{"formula": "wurtzite aluminium nitride", "case": "lithium substituting for aluminum next to oxygen substituting for nitrogen, charge +1, spin 1, about Cs symmetry, nucleus: Al with 4 N at 1.87 to 1.89 Å, 1.89 Å from the atom with the most spin, mean of 2 alike, the lower in isotropic coupling's size of 2 such", "xc": "DD-PBE0 on HSE06 geometries", "remark": "the isotropic part lacks core polarization", "isotropic component of the aluminum-27 hyperfine interaction [MHz]": -12.8, "axial part b of the aluminum-27 hyperfine interaction (A∥ = A_iso + 2b) [MHz]": 0.67}